formula  case  theory  remark  ¹¹⁵In nuclear quadrupole coupling constant (C_Q) [MHz]
a-In-Zn-O (cation ratio In:Zn = 5:1)  In atom (bonded to 5 O; 3.66 Å from the defect) at an O vacancy with one H 3.7 Å away (charge -1; as H on metal; the missing O was bonded to 3 In; the metals nearest to the vacant site are In at 1.9 Å, In at 2.0 Å, In at 2.4 Å, In at 2.7 Å and Zn at 4.0 Å)  LAK on r2SCAN geometries  such values missed their lab check, which had only other elements; a learned potential made the glass; the structure isn't a minimum in HSE06; it may ionize in a larger cell; metals trap two of the electrons, and in HSE06 such forms are almost never as stable as charge +1  -217